DFT results

Calculations on the Σ5 (310)[001] symmetric tilt grain boundary in rutile TiO2 with r2SCAN (remark: may depend on the cell's size) yield a nearest-neighbour O–O distance of 2.50 Å, an O-Ti distance of closest approach of 1.78 Å and a nearest-neighbour Ti–Ti distance of 2.95 Å.
Calculations on an In atom (with a share of the trapped electrons; neighbours O at 2.09, 2.18, 2.23 and 2.49 Å; nearest metal Zn at 3.06 Å; 1.69 Å from the defect) at an O vacancy (charge 0; the missing O was bonded to 3 In and 1 Zn; nearest metals In at 1.7 Å, In at 2.1 Å, Zn at 2.3 Å, In at 2.4 Å and Zn at 3.3 Å) in In-Ga-Zn oxide (amorphous, 4:1:1 metal atomic ratio) with r2SCAN ΔSCF (remark: not checked against measurements; a learned potential made the glass; it may ionize in a larger cell) yield a core-electron binding energy shift ΔCEBE of In 3d from the In mean in the defect-free film of -0.53 eV.